{"compound": "AuI₇", "space_group": "P1̄", "method": "r²SCAN+rVV10", "electron density-of-states effective mass [m_0]": 2.5, "effective conduction band density of states (300 K) [cm⁻³]": 1e+20, "CB1–CB2 separation [eV]": 1.14, "hole effective mass [m_0]": 0.79, "valence-band density-of-states effective mass [m_0]": 2.0, "effective density of states in the valence band at 300 K [cm⁻³]": 7e+19}
{"compound": "Sc₃Ru₂Cu", "space_group": "P4/mmm", "method": "r2SCAN", "remark": "metallic, and in good metals electrons carry most of the heat", "κe (Wiedemann–Franz, 300 K) [W/(m·K)]": 72, "B/G ratio": 2.28, "speed of sound (longitudinal) [km/s]": 5.46, "sound velocity vT (shear mode) [km/s]": 2.87, "average sound velocity [km/s]": 3.21, "θD [K]": 376, "minimum lattice thermal conductivity [W/(m·K)]": 0.96}
{"compound": "Y₄InC₂S", "space_group": "P6̄m2", "method": "r2SCAN", "reflection dip wavelength λ_dip [nm]": 410, "reflectivity at the dip [%]": 25}
{"compound": "MoPt₆Al", "space_group": "P4/mmm", "method": "r2SCAN", "unscreened Drude plasma energy [eV]": 3.36, "minimum Drude plasma frequency over polarization directions [eV]": 2.56, "solar absorptivity of the opaque material [%]": 38, "fraction of daylight transmitted by a 10-nm-thick film [%]": 11, "width of the hyperbolic frequency range [eV]": 0.00, "average interband dielectric loss factor ε″ over the 800–2500 nm band": 42}
{"compound": "Rb₂CuInCl₆", "space_group": "Fm3̄m", "method": "HSE06", "theoretical min. direct gap [eV]": 1.25, "theoretical band gap with SOC [eV]": 1.24, "theoretical smallest direct gap including spin–orbit coupling (SOC) [eV]": 1.24}
{"compound": "Mg₃Ir₃Cu₂B", "space_group": "P6̄2m", "method": "r2SCAN", "interband ε2 at 3 eV": 16, "interband ε2 at 5 eV": 6.9}
{"compound": "LaMoO4", "space_group": "I41/a", "method": "r²SCAN+U", "minimum molybdenum–oxygen bond distance d_min [Å]": 1.85, "minimum lanthanum–oxygen bond distance d_min [Å]": 2.48}
{"compound": "BaSrCeFeO₆", "space_group": "F4̄3m", "method": "r²SCAN+U", "magnetization [T]": 0.33, "spin polarization ratio at the Fermi level [%]": 100}